Calculated properties

Ba3AsClBr2 [P4/mmm, No. 123] | hybrid DFT (HSE06) | volume: 40.4 Å³ per atom